harmonic transition-state theory on rev-vdW-DF2 predicts that the elementary step CCHCHCCHO* + * → CCHCHC* + HCO* on Ir(111) (remark: this method missed its lab check on barriers) has a lg(k_fwd/s⁻¹) at 200 °C of 6.3, a lg(k_fwd/s⁻¹) at 300 °C of 7.5, a lg(k_fwd/s⁻¹) at 400 °C of 8.3 and a log10 of the backward rate constant in site⁻¹ s⁻¹ at 300 °C and unit coverages of 4.3.

harmonic transition-state theory on r2SCAN+rVV10//rev-vdW-DF2 predicts that the splitting of Mo(PF₃)₃* into Mo(PF₃)₂* and PF₃* on the Mo₃Si(110) surface with silicon as the outermost layer (remark: the same calculation in rev-vdW-DF2 missed its lab check on barriers) has a lg(k_fwd/s⁻¹) at 200 °C of -1.6, a lg(k_fwd/s⁻¹) at 300 °C of 1.1, a lg(k_fwd/s⁻¹) at 400 °C of 3.1 and a log10 of the backward rate constant in site⁻¹ s⁻¹ at 300 °C and unit coverages of 2.6.